a dielectric-dependent hybrid + SOC gives the junction between β-Ga1.5In0.5O3 and β-Al0.25In0.25Ga1.5O3, (010) orientation, at the in-plane lattice constant of β-Al0.25In0.25Ga1.5O3 an electron barrier from the first layer into the second of 0.462 eV, a calculated first layer's gap of 4.46 eV and a calculated second layer's gap of 4.94 eV. r²SCAN+rVV10 with HSE06 band edges predicts that the RbH(100)/BaSnO3(100) heterointerface, coincidence cell 2 has a valence offset (film less substrate) of -0.0562 eV and a conduction offset (film less substrate) of 1.26 eV. r²SCAN+rVV10 gives CdZnTe2(100) [zincblende (110)] covered by Ag2O(100) a work of separation of 1.16 J/m², a shortest distance across of 2.17 Å and an interface dipole of -0.166 eV. r²SCAN+rVV10 gives WSe2(0001) covered by Y2SiO5(20-1) a work of separation of 0.381 J/m², a shortest distance across of 2.78 Å and an interface dipole of 0.0912 eV. r²SCAN+rVV10 with HSE06 band edges gives the RhF3(10-14)/GaAs(110) heterointerface a valence offset (film less substrate) of -1.21 eV and a conduction offset (film less substrate) of 0.688 eV. r²SCAN+rVV10 predicts that MoSe2(0001) covered by HfSe2(0001) has a work of separation of 0.280 J/m², a shortest distance across of 3.59 Å and an interface dipole of 0.0337 eV. HSE06 with r²SCAN's spin-orbit shift gives a vertical PtSSe/HfS2 heterostructure of monolayers a calculated lower sheet's gap of 2.01 eV and a calculated upper sheet's gap of 2.11 eV. r²SCAN+rVV10 with HSE06 band edges gives the Li3As(0001)/InP(111)B heterointerface a valence offset (film less substrate) of 0.839 eV and a conduction offset (film less substrate) of 0.539 eV. r²SCAN+rVV10 gives BAs(110) covered by ZrTe3(001) a shortest distance across of 2.40 Å and an interface dipole of -0.160 eV. r²SCAN with HSE06 band edges gives an ErAs contact on Ga2AsP(001) (remark: this method failed a lab check: a barrier's change between two contacts on one III–V crystal; this method failed a lab check: a barrier's change between two nitrides or other such compounds on Si or Ge; 4f levels left out) an electron barrier of 1.38 eV and a hole barrier of 0.423 eV. r²SCAN+rVV10 with HSE06 band edges predicts that P42/nmc ZrO2(100) on P21/m ZrS3(001), fit 2 has a valence offset (film less substrate) of -0.0163 eV and a conduction offset (film less substrate) of 3.71 eV. r²SCAN+rVV10 with HSE06 band edges predicts that the WSe2(0001)/Bi2Te2S(0001) heterointerface has a valence offset (film less substrate) of 0.336 eV and a conduction offset (film less substrate) of 1.52 eV. r²SCAN+rVV10 predicts that a vertical PbO/HfS3 heterostructure of monolayers has a binding energy of 13.2 meV/Å², a spacing of 3.57 Å and an interface dipole of -0.223 eV. r²SCAN gives BaMg5Sb4 [P-3m1] a bulk modulus of 43 GPa. r²SCAN+rVV10 predicts that tetragonal HfO2(101) covered by Ta(110), coincidence cell 2 (remark: this method failed a lab check: work of separation) has a work of separation of 2.30 J/m². r²SCAN+rVV10 predicts that Fm-3m Co(111) on Pmc21 InGaN2(010) [wurtzite (10-10)] has a shortest distance across of 2.04 Å and an interface dipole of 1.01 eV. r²SCAN+rVV10 gives HfSe2(0001) covered by Ag(111) (remark: this method failed a lab check: work of separation) a work of separation of 0.742 J/m². r²SCAN+rVV10 predicts that Gd2Sn2O7(110) covered by TaSb2(001) has a shortest distance across of 1.80 Å and an interface dipole of -0.696 eV. r²SCAN+rVV10 predicts that Ba2NF(0001) covered by Ti3AlC2(0001) has a shortest distance across of 2.17 Å and an interface dipole of 2.71 eV. r²SCAN+rVV10 with HSE06 band edges gives the cubic TaN(100)/hexagonal BN(0001) contact, coincidence cell 2 (remark: this method failed a lab check: a barrier's change between two metals on one substrate) an electron barrier of 1.46 eV and a hole barrier of 4.06 eV. r²SCAN+rVV10 predicts that Si(100) covered by Mo2GaC(0001) (remark: this method failed a lab check: work of separation) has a work of separation of 3.96 J/m². r²SCAN+rVV10 gives Ca4N2S [Cmcm] a calculated band gap of 1.35 eV. r²SCAN+rVV10 with HSE06 band edges gives the hexagonal MoTe2(0001)/KN3(100) heterointerface a valence offset (film less substrate) of 1.19 eV and a conduction offset (film less substrate) of -3.12 eV. r²SCAN+rVV10 with HSE06 band edges predicts that F-43m InAs(110) on Pnma GaO2H(100) has a valence offset (film less substrate) of 3.47 eV and a conduction offset (film less substrate) of -1.77 eV.